Computed values

amorphous ternary oxide containing indium and gallium in a mole ratio of 3 to 1, O atom (bonded to 3 In; 3.38 Å from the defect) at an O vacancy holding one H (charge -1; as H on metal; the missing O was bonded to 2 In and 2 Ga; nearest metals Ga at 1.8 Å, In at 2.3 Å, In at 2.6 Å, Ga at 3.4 Å and Ga at 3.5 Å) by DFT (r2SCAN) (remark: such values missed their lab check; a learned potential made the glass; the structure isn't a minimum in HSE06; it may ionize in a larger cell; metals trap two of the electrons, and in HSE06 such forms are almost never as stable as charge +1; includes a lasting rearrangement of the glass) -> ¹⁷O quadrupole coupling constant (C_Q) 4.49 MHz, EFG tensor asymmetry 0.09
AlN(10-10) (clean surface), C atom (in C4H10Al; bonded to 3 H and C; C-C 1.54 Å) of reacted AlEt3 (split into C4H10Al (on Al and N) and C2H5 (on Al)), surface concentration Γ = 1.08 nm⁻² by r2SCAN+rVV10 (remark: other products may be lower) -> distance from C to its nearest bonded H neighbour 1.09 Å, largest bond length d(C–H) 1.11 Å, height above the topmost non-hydrogen atom of the adsorbate-free surface 2.5 Å